r2SCAN meta-GGA gives the nitrogen–vacancy complex (N_O–V_La) in rhombohedral AlLaO₃ (space group R3̄c) (ground-state configuration in each charge state) (remark: rough, as the host's stress is far from linear; its two charges lie on unlike sites or axes; not checked against measurements) a pressure coefficient of ε(+2/+1) − EV of -21 meV/GPa and a pressure coefficient of EC − ε(+2/+1) of 15 meV/GPa.